| formula | case | functional | shortest N_ads–Cu_surf bond distance [Å] | largest change in carbon-nitrogen bond length on adsorption [Å] | maximum change in N–N bond length upon adsorption [Å] | maximum change in C–C bond length upon adsorption [Å] |
|---|---|---|---|---|---|---|
| tBuNHNH2 adsorbed on bare Cu(111) | coverage 1.14 per nm², intact | r2SCAN+rVV10 | 2.11 | 0.023 | 0.017 | -0.010 |